Q: What does r2SCAN+rVV10 give for CsIrPtGe3 in P3m1?
A: The density ρ is 9.01 g/cc, the energy above the convex hull of competing phases is 179 meV/atom, the atomisation energy per atom is 4.66 eV atom⁻¹ and the total density of states (TDOS) at EF is 0.56 per eV per atom.

Q: What does r2SCAN+U give for BaSrFe2O6 in P4/mmm?
A: The heat of formation is -2.19 eV atom⁻¹.

Task: estimate the r2SCAN+rVV10 result for the (0001) facet of BaAlSnH in P3m1 (remark: may be polar).
Answer: E_surf 0.96 J m⁻²

Q: What does PBEsol against the same mixture give for SmPt2B2C in I4/mmm (compare: mixture)?
A: The E(compound) − E(competing-phase mixture) in PBEsol is 26 meV/atom.

Q: What does GGA-PBE give for ScInSn in I41/amd?
A: The density ρ is 6.57 g/cc, the energy above the convex hull of competing phases is 6 meV/atom, the atomisation energy per atom is 3.63 eV atom⁻¹ and the total density of states (TDOS) at EF is 0.48 per eV per atom.

Q: What does HSE06, with the vacuum from r2SCAN+rVV10 give for the (10-1) facet of Li2PdO3 in C2/m?
A: The IP_HSE06 is 6.78 eV and the electron affinity χ of the lowest-energy surface calculated with HSE06 is 3.55 eV.

Q: What does r²SCAN give for AcAlGe in I41md?
A: The heat of formation is -0.72 eV atom⁻¹.

Task: estimate the HSE result for BaGa2Te4 in P4/nbm.
Answer: calculated bandgap 1.15 eV